Simulation summary

formula; space group; system; functional; result
AuAgIn4; P4/mmm; neutral V_Ag, cell size N_atoms = 24; r2SCAN; density of states within about 0.4 eV of the Fermi energy 0.354 states/eV per atom
TaCo4Al3(100) surface; I4/mmm; film thickness 6.1 Å; r2SCAN; "density of states within about 0.2 eV of the Fermi energy 0.413 states/eV per atom; spin polarization ratio near the Fermi energy -25.20 %; maximum spin magnetic moment on a single atom 1.108 Bohr magnetons"
LiMgRh2Zn2; P1; -; LDA; density of states within about 0.4 eV of the Fermi energy 0.398 states/eV per atom
ordered Sn0.25Si0.5Ge0.25Se2; C2; -; HSE06; "VRH shear modulus G 12.59 GPa; Young's modulus (Voigt–Reuss–Hill average) 30.73 GPa; energy relative to the composition-weighted average of SnGe3Se8 and SnSi3Se8 in their C2 forms -5.058 meV per atom; Poisson's ratio (Hill) 0.220; polycrystalline longitudinal sound velocity 2.885 km s⁻¹; polycrystalline shear wave velocity 1.728 km s⁻¹"